Calculated properties

formula, space group, method, result
K4InO3, "P-1, no. 2", r2SCAN, average net Bader charge per K atom 0.79 e; average net Bader charge per In atom 1.07 e; average net Bader charge per O atom -1.41 e
La4BiSb2As, "P2/m, no. 10", r2SCAN+rVV10, average net Bader charge per La atom 1.61 e; average net Bader charge per Bi atom -1.52 e; average net Bader charge per Sb atom -1.60 e; average net Bader charge per As atom -1.71 e
CaRhF6, "R-3, no. 148", r2SCAN, average net Bader charge per Ca atom 1.72 e; average net Bader charge per Rh atom 2.06 e; average net Bader charge per F atom -0.63 e
Ni2CoS3, "P3m1, no. 156", r2SCAN, average net Bader charge per Ni atom 0.63 e; average net Bader charge per Co atom 0.87 e; average net Bader charge per S atom -0.71 e
BaYAuTe3, Cmcm, r2SCAN+rVV10, average net Bader charge per Ba atom 1.41 e; average net Bader charge per Y atom 1.87 e; average net Bader charge per Au atom -0.43 e; average net Bader charge per Te atom -0.95 e
Cs2ZrAg2Po4, C222, r2SCAN+rVV10, average net Bader charge per Cs atom 0.76 e; average net Bader charge per Zr atom 1.59 e; average net Bader charge per Ag atom -0.05 e; average net Bader charge per Po atom -0.75 e
Zr3CN2, "Immm, no. 71", r2SCAN, average net Bader charge per Zr atom 2.01 e; average net Bader charge per C atom -2.18 e; average net Bader charge per N atom -1.93 e
Cu14ZnGe, "Amm2, no. 38", r2SCAN, average net Bader charge per Cu atom -0.01 e; average net Bader charge per Zn atom 0.24 e; average net Bader charge per Ge atom -0.11 e
Ca2YMgS4, "P2/m, no. 10", r2SCAN, average net Bader charge per Ca atom 1.45 e; average net Bader charge per Y atom 1.85 e; average net Bader charge per Mg atom 1.72 e; average net Bader charge per S atom -1.62 e
ScZr2Ni9, "R-3m, no. 166", r2SCAN, average net Bader charge per Sc atom 1.63 e; average net Bader charge per Zr atom 1.52 e; average net Bader charge per Ni atom -0.52 e
Mg2Ag5In3, "C2/m, no. 12", r2SCAN, average net Bader charge per Mg atom 1.52 e; average net Bader charge per Ag atom -0.59 e; average net Bader charge per In atom -0.04 e
CaLaPuN3, "P2_1/m, no. 11", r2SCAN, average net Bader charge per Ca atom 1.46 e; average net Bader charge per La atom 1.77 e; average net Bader charge per Pu atom 1.98 e; average net Bader charge per N atom -1.74 e
K4Na2Pd(HIO6)2·8H2O, P-1, r2SCAN, average net Bader charge per K atom 0.89 e; average net Bader charge per Na atom 0.90 e; average net Bader charge per Pd atom 0.89 e; average net Bader charge per H atom 0.62 e; average net Bader charge per I atom 3.56 e; average net Bader charge per O atom -1.23 e
Tl2HfI4Br2, "C2/m, no. 12", r2SCAN+rVV10, average net Bader charge per Tl atom 0.70 e; average net Bader charge per Hf atom 2.17 e; average net Bader charge per I atom -0.57 e; average net Bader charge per Br atom -0.65 e
Hf4N5, "I4/m, no. 87", r2SCAN, average net Bader charge per Hf atom 2.29 e; average net Bader charge per N atom -1.83 e
MgTiIrPt, "F-43m, no. 216", r2SCAN, average net Bader charge per Mg atom 1.62 e; average net Bader charge per Ti atom 1.62 e; average net Bader charge per Ir atom -1.66 e; average net Bader charge per Pt atom -1.58 e
Pr2Ni12As7, "P-6, no. 174", r2SCAN, average net Bader charge per Pr atom 1.54 e; average net Bader charge per Ni atom 0.04 e; average net Bader charge per As atom -0.51 e
La2Ir4BiSb3, "P-4m2, no. 115", r2SCAN, average net Bader charge per La atom 1.63 e; average net Bader charge per Ir atom -1.13 e; average net Bader charge per Bi atom 0.38 e; average net Bader charge per Sb atom 0.30 e
NbV2WMo5, "Cmc2_1, no. 36", r2SCAN, average net Bader charge per Nb atom 0.37 e; average net Bader charge per V atom 0.61 e; average net Bader charge per W atom -0.49 e; average net Bader charge per Mo atom -0.22 e
YRuSn, "Pnma, no. 62", r2SCAN, average net Bader charge per Y atom 1.62 e; average net Bader charge per Ru atom -1.40 e; average net Bader charge per Sn atom -0.23 e
Ti2(PO4)2(SO4), "Cc, no. 9", r2SCAN, average net Bader charge per Ti atom 2.47 e; average net Bader charge per P atom 3.92 e; average net Bader charge per S atom 4.17 e; average net Bader charge per O atom -1.41 e
TbAu2Si2, "I4/mmm, no. 139", r2SCAN, average net Bader charge per Tb atom 1.68 e; average net Bader charge per Au atom -0.94 e; average net Bader charge per Si atom 0.10 e
Ti2AlSn, "P4/mmm, no. 123", r2SCAN, average net Bader charge per Ti atom 0.81 e; average net Bader charge per Al atom -0.06 e; average net Bader charge per Sn atom -1.56 e
Ti3V2Ga3, Immm, r2SCAN, average net Bader charge per Ti atom 1.01 e; average net Bader charge per V atom 0.21 e; average net Bader charge per Ga atom -1.15 e
C9H6BrClO, P21/c, r2SCAN+rVV10, average net Bader charge per C atom 0.11 e; average net Bader charge per H atom 0.10 e; average net Bader charge per O atom -1.19 e; average net Bader charge per Br atom -0.12 e; average net Bader charge per Cl atom -0.27 e
Ba6Cu11F34, "P-1, no. 2", r2SCAN+U, average net Bader charge per Ba atom 1.76 e; average net Bader charge per Cu atom 1.42 e; average net Bader charge per F atom -0.77 e
TaRuSb, F-43m, r2SCAN, average net Bader charge per Ta atom 1.33 e; average net Bader charge per Ru atom -1.21 e; average net Bader charge per Sb atom -0.12 e
Cu13Ga2, "P-1, no. 2", r2SCAN, average net Bader charge per Cu atom -0.03 e; average net Bader charge per Ga atom 0.23 e
NiIrPt, "P4/nmm, no. 129", r2SCAN, average net Bader charge per Ni atom 0.38 e; average net Bader charge per Ir atom -0.15 e; average net Bader charge per Pt atom -0.23 e
Sc2MgRh4Al, "P4/mmm, no. 123", r2SCAN, average net Bader charge per Sc atom 1.58 e; average net Bader charge per Mg atom 1.57 e; average net Bader charge per Rh atom -1.59 e; average net Bader charge per Al atom 1.64 e
Ti2FeP, P21/m, r2SCAN, average net Bader charge per Ti atom 1.33 e; average net Bader charge per Fe atom -1.05 e; average net Bader charge per P atom -1.61 e
Ag2MnGaS4, "I-4, no. 82", r2SCAN, average net Bader charge per Ag atom 0.47 e; average net Bader charge per Mn atom 1.25 e; average net Bader charge per Ga atom 1.32 e; average net Bader charge per S atom -0.88 e